We ran r2SCAN+rVV10 on a bilayer of MoSSe (Se-Mo-S from the bottom) on WSe2 sliding from AbA BaB to AbA CbC stacking (stacking listed bottom to top, anions in uppercase, layers strained to a common in-plane lattice constant) (remark: not checked against measurements) and found that its interlayer binding energy for AbA BaB stacking is 21.90 meV/Å^2, its barrier to in-plane interlayer translation out of AbA BaB stacking is 26.35 meV per unit cell, its sliding energy barrier per unit area from AbA BaB stacking is 2.847 meV/Å^2, its sliding barrier ΔE from the AbA CbC state is 2.99 meV per unit cell and its interlayer τ_max (sliding from AbA BaB) is 587 MPa.